Computed values

With HSE06, we obtain for MgCdHg2S4 (I-42m) an E_f of -0.71 eV per atom.
Calculations on Co3CdN (Pm-3m) with PBEsol+SOC yield a total magnetic moment per atom of 0.62 μ_B/atom.
With PBEsol, we obtain for ScGaAl2N4 (P2/m) a transverse elastic wave velocity in the polycrystal of 5.737 km s⁻¹ and a θ_D from elastic constants of 897.7 K.
With DD-RSH-CAM, we obtain for LaAuO3 (Ama2) a calculated E_g of 4.60 eV.
Calculations on Y2CN2O2 (P-3m1) (-1.5% biaxial strain in the (0001) plane) with PBEsol (remark: without LO-TO splitting) yield a highest optical phonon frequency at Γ of 2146 cm⁻¹.
Calculations on Nb4Co4Ga2BiSb (I-4) with r²SCAN yield an E_f of -0.29 eV per atom.
With r²SCAN, we obtain for GeSi3 (P-4m2) (+2.4% uniaxial strain along [100], other dimensions held) an E_strain of 6.597 meV per atom and a uniaxial stress (+ tensile, − compressive) of 4.258 GPa.
With rVV10, we obtain for HfTeSe2S2 (P-1) a calculated minimum vertical band gap of 0.670 eV.
Calculations on Zr2GaC (R3m) with r2SCAN+SOC yield an E_f of -0.83 eV per atom.
Calculations on CuAgCl2 (P-4m2) with PET-MAD-S 1.6 (machine-learned potential) yield a wavenumber of the lowest-lying optical phonon at the Brillouin zone centre (negative if imaginary) of 21.71 cm⁻¹.
Calculations on TiSnSe4 (C2/m) (+2.4% biaxial strain in the (100) plane) with r2SCAN+D3(BJ) (remark: without LO-TO splitting) yield a highest optical phonon frequency at Γ of 270 cm⁻¹.
With PET-OMAD-S (machine-learned potential), we obtain for TaPd (P4/mmm) a volume per atom of 15.7 Å3/atom.